DFT results

B_In in rhombohedral ZnInGaO4 (R3m, #160) (ordered model, defect charge +3, 1 unpaired electron, B relaxed off-centre, carriers not scattering phonons, 1·10²⁰ defects/cm³) was studied in HSE06 (partly with r²SCAN force constants) + T-matrix and Boltzmann transport (remark: the same calculation in r2SCAN missed its lab check on dopants that give free carriers; leaves out scattering by the defect's spin or reorientation; the real, disordered material conducts heat much less well), where its average phonon-defect scattering rate at 0.5 THz due to the mass difference only equals 0.012 ns⁻¹, its average phonon-defect scattering rate at 1 THz due to the mass difference only equals 0.18 ns⁻¹, its average phonon-defect scattering rate at 1.5 THz due to the mass difference only equals 0.87 ns⁻¹, its average phonon-defect scattering rate at 2 THz due to the mass difference only equals 1.8 ns⁻¹, its average phonon-defect scattering rate at 3 THz due to the mass difference only equals 12 ns⁻¹ and its average phonon-defect scattering rate at 4 THz due to the mass difference only equals 29 ns⁻¹.